Compound  Space group  Case  Method  Remark  Result
NiCo3Si8  Cmmm  Ni_Co⁰ center (site 2 of 2), 24-atom cell  PBE  -  density of states within about 0.4 eV of the Fermi level 0.219 states/eV per atom
ordered Cd0.5Zn0.5Cl2  C2/m  2D sheet, 1 layer  MACE-MPA-0+D3(BJ) (machine-learned potential)  -  formation energy -1.22 eV per atom
SnGe2N4(010) slab  P2_1/m  4.8 Å film  PBE0@PBE  -  ionization energy 7.06 eV
CuLaSrBO5  P4bm  -  PBEsol  -  density of states within about 0.4 eV of the Fermi level 0.098 states/eV per atom
ZrRu  -  (110)-oriented film, about 11 Å thick, with Pt for the outermost Ru  PBEsol  -  work function 3.94 eV
cubic SrSi2(001) slab  -  9.8 Å film  AM05  -  work function 3.18 eV
Ga3AlCaO7  P1  -  MACE-MPA-0+D3(BJ) (machine-learned potential)  -  volume 13.4 Å³ per atom
ordered NbS0.5Se1.5  P-6m2  H_i⁰ center, 36-atom cell, from the pure elements  optB88-vdW  doubtful: it includes the strain energy of another functional's geometry  formation energy -0.59 eV
As2Se3  -  2D sheet  r²SCAN  -  ionization energy 5.37 eV
ordered Si0.5Ge0.5(0001) slab  R-3m  19.2 Å film, hydrogen-capped  LDA  -  electron affinity 3.92 eV
Co2B(101) slab  I4/mcm  4.8 Å film  PBE  -  density of states within about 0.2 eV of the Fermi level 1.255 states/eV per atom; spin polarisation near the Fermi level -64.76 %; largest spin moment on one atom 1.195 μB
WHfN2(11-20) slab  P-6m2  4.4 Å film  r²SCAN  -  work function 4.09 eV
HfSe2  -  2D sheet  PBEsol  -  lattice constant a 3.712 Å; height between the outermost atoms 3.147 Å
C(111) slab  Fd-3m  16.4 Å film, hydrogen-capped  PET-OMat-S (machine-learned potential)  -  surface energy relative to the bulk and H2 molecules -0.994 J/m²
Ga2NP  P3m1  -  PBE  -  density of states within about 0.4 eV of the Fermi level 0.076 states/eV per atom
PtHfSe4  C2/m  -  HSE06@PBE  -  calculated smallest direct gap 1.055 eV